First-principles data

crystal	symmetry	system	method	remark	result
amorphous mixed oxide of indium, gallium and zinc in the atomic proportions 1:3:6	-	84 O atoms, defect-free, quenched sample 5	r2SCAN meta-GGA	such values missed their lab check; a learned potential made the glass	site-averaged absolute value of C_Q for ¹⁷O (all O sites) 3.36 MHz; mean absolute ¹⁷O C_Q of the 32 OM3 sites (M = metal) 4.60 MHz; mean absolute ¹⁷O C_Q of the 51 OM4 sites (M = metal) 2.63 MHz
amorphous indium-gallium oxide (2:1 In:Ga)	-	O atom (bonded to 3 In and 1 Ga; 3.21 Å from the defect) at an O vacancy (charge +2; the missing O was bonded to 3 In; nearest metals In at 2.2 Å, In at 2.3 Å, In at 2.5 Å, In at 3.4 Å and In at 3.4 Å)	r2SCAN meta-GGA	not checked against measurements; a learned potential made the glass; without the cell's charged background, about 0.2 eV higher per unit of positive charge; with the core hole its sign may differ	ΔEB(O 1s, initial state) with respect to the pristine-film O average 0.76 eV; initial-state O 1s core-level binding energy shift relative to the same atom in the defect-free structure 0.17 eV
amorphous mixed oxide of indium, gallium and zinc in the atomic proportions 2:1:3	-	In atom (with a share of the trapped electrons; neighbours O at 2.13, 2.19, 2.23 and 2.29 Å; nearest metal In at 3.00 Å; 3.57 Å from the defect) at interstitial H (charge -1; as a hydroxyl; nearest metals Zn at 2.3 Å, Zn at 2.4 Å, Ga at 2.7 Å, Zn at 2.9 Å and Ga at 3.0 Å)	HSE06 on r2SCAN geometries	such values missed their lab check, which had only other elements; a learned potential made the glass; it may ionize in a larger cell; metals trap two of the electrons, and in HSE06 such forms are almost never as stable as charge +1; the sign means little, as η is near 1	quadrupole coupling constant C_Q of ¹¹⁵In -183 MHz; quadrupole asymmetry parameter η 0.86
antipolar orthorhombic (Pbca) HfO2 with Mg on 3.12% of the cation sites and W on 3.12% of the cation sites	-	stress-free, one quasi-random Hf30MgWO64 cell	r2SCAN+rVV10	not checked against measurements	smallest of the three pseudocubic lattice parameters 4.983 Å; length of the middle pseudocubic axis 5.042 Å; longest pseudocubic axis 5.209 Å
C substituting for Si at the metastable form of the coincidence interface of Si-terminated NiSi2(111) with N-terminated TiN(111)	-	most stable site, one solute atom per 0.88 nm², matched at 7:12 surface cells, rotated by 10.9°, TiN strained by -2.8% and -2.8%	r2SCAN meta-GGA	an idealized interface, with no sites tried inside the TiN; the clean interface may be only metastable	solute-to-nearest-N distance for the C solute 1.25 Å; net atomic charge of the C solute (Bader) 0.47 e; V_Vor(C solute) 9.9 Å3
isolated Ni(ads) on biaxially strained Pt(111) (ε = −1.5%, compressive)	-	-	transition-state theory on r2SCAN+rVV10	not checked against measurements	single-path hopping rate in the most favorable direction at 25 °C 2.3e+08 s⁻¹; single-path hopping rate in the most favorable direction at 100 °C 1.6e+09 s⁻¹; single-path hopping rate in the most favorable direction at 250 °C 1.4e+10 s⁻¹; single-path hopping rate in the most favorable direction at 400 °C 4.6e+10 s⁻¹
B1 MgO	-	pair made of a Li dopant on a Mg site and a Na dopant on a Mg site, in its lowest form at each charge	HSE06 hybrid DFT	not checked against measurements	ΔV_rel (q = -1, EF = EV) 6.3 Å3; relaxation volume for q = -1, EF at the CBM -4.1 Å3
OsAl	Pm-3m, No. 221	Y dopant on an Al site	r2SCAN meta-GGA	not checked against measurements	heat of solution of yttrium (references: bulk Y and bulk Al) 2.22 eV
MFM capacitor of tetragonal (P4mm) PbZr0.5Ti0.5O3 (001) with its Co-terminated CoAl(001) top and bottom electrodes shorted	-	16 cation planes thick, ending in (Zr,Ti)O2 below and PbO above, ordered alloy, CsCl-type CoAl strained to fit the film, abrupt single-domain model, at the top electrode	r2SCAN+rVV10	this method missed its lab check; sensitive to spin; a band edge is near the Fermi level in r2SCAN+rVV10, so carriers may spill into the film; includes any change in the interface's bonding	ΔΦB for electrons (P away from electrode − P toward electrode) 1.08 eV; effective screening length λ_eff 0.065 Å
one N adatom on adsorbate-free anatase TiO2(101)	-	-	rev-vdW-DF2	not checked against measurements	E_ads (vs. isolated atom, negative = bound) -2.465 eV
wurtzite ZnO	P63mc, No. 186	Pd dopant on a Zn site, charge -1, spin 1/2, about Cs symmetry, nucleus: O with 4 Zn at 1.98 to 1.99 Å, 3.09 Å from the atom with the most spin	DD-PBE0 on HSE06 geometries	-	isotropic hyperfine parameter a for ¹⁷O -22.2 MHz; anisotropic part b of the ¹⁷O hyperfine interaction (A∥ = a_iso + 2b) -3.25 MHz; oxygen-17 quadrupole coupling constant (QCC) 0.53 MHz; local spin population from Voronoi analysis 0.023 electrons
alpha-Al2O3	-	Hg dopant on an Al site, charge +2, spin 1/2, about C1 symmetry, nucleus: O with 3 Al at 1.93 to 2.11 Å and 1 Hg at 2.05 Å, 2.68 Å from the atom with the most spin	r2SCAN on HSE06 geometries	in a test radical the isotropic part was over 25% off the all-electron value	isotropic hyperfine parameter a for ¹⁷O -12.7 MHz; anisotropic part b of the ¹⁷O hyperfine interaction (A∥ = a_iso + 2b) -9.13 MHz
an O vacancy with added F near the interface of amorphous Al2O3 on amorphous In3GaZn2O8	-	6.7 Å into the amorphous In3GaZn2O8 from interface 2	HSE06 hybrid DFT	one site in one model; the defect moves or rebonds away from this site; a lower structure may be missing; includes a wider rearrangement of the stack; its depth differs with its charge; not checked against measurements	passivation reaction energy referenced to F2 molecules, with the Fermi level at mid-gap of amorphous In3GaZn2O8 (negative = exothermic) -2.17 eV; energy of reaction for passivation from HF with 1/2 H2 given off, Fermi energy at midgap of amorphous In3GaZn2O8 (negative = exothermic) 0.73 eV
aqueous HO2⁻ etch step that breaks the Si-N bond of the SiCN model cluster Si(CH2SiH3)(OH)2-NHSiH3 but not the etchant's O-O bond	-	3 further explicit waters, etchant at 1 mol/L, associative path	r2SCAN-D4/SMD//B3LYP-D4	this method missed its lab check	product-complex free energy at 25 °C, referenced to the free reactants -26.9 kJ/mol
Rh(111) (clean surface)	-	surface Rh atom (bonded to 9 Rh, and to I of the adsorbate; 0.1 Å above the adsorbate-free surface's top heavy atom; one of 3 alike) beside intact adsorbed HI, coverage 1.01 per nm²	r2SCAN ΔSCF on r2SCAN+rVV10 geometries	its lab check passed, but had no case like this; at best metastable, as a reacted form is lower	BE(Rh 3d5/2) relative to the Fermi edge with single-line experimental calibration 306.88 eV; Rh 3d5/2 binding energy shift relative to the substrate peak -0.34 eV; initial-state contribution to the Rh 3d5/2 core-level shift relative to the substrate peak -0.45 eV; final-state contribution to the Rh 3d5/2 core-level shift relative to the substrate peak 0.11 eV
monoclinic ZrO2	P21/c	Hf on Zr's site next to interstitial O, charge +2	r2SCAN meta-GGA	-	Bader atomic charge at a single O site (distance to defect centre: 2.9 Å) -0.68 e; Bader atomic charge at a single Zr site (distance to defect centre: 3.1 Å) 2.63 e; average net Bader charge of 2 oxygen atoms at a distance of 3.1 Å from the defect centre -1.35 e; Bader atomic charge at a single Zr site (distance to defect centre: 3.2 Å) 2.66 e; Bader atomic charge at a single O site (distance to defect centre: 3.3 Å) -1.34 e; Bader atomic charge at a single O site (distance to defect centre: 3.4 Å) -1.27 e